| formula | case | functional | remark | infrared intensity (per cell, field normal to the surface) [km/mol] |
|---|---|---|---|---|
| dried amorphous SiO2 with strained, exposed Si sites and 1.4 free OH/nm² | band of the O-H stretch of OH bonded to Si (2 modes per cell), lateral cell size 1.5 nm² | r2SCAN+rVV10 | not checked against measurements; one small patch, and a learned potential made the glass | 5.1 |
| H/Si(001)-(2×1) (fully covered apart from the reacting sites) | band of the bend of SiH bonded to two Si (the higher in wavenumber of 2 such; one mode per cell) at the reacting site after the step Cl* + H* → HCl(g) (with both atoms from the first of two neighbouring top atoms that aren't dimerised (SiH-Cl and SiH-H); each site atom also has an outer H), lateral cell size 2.4 nm² | DFT (PBEsol) | not checked against measurements; the product may have lower forms | 0.0 |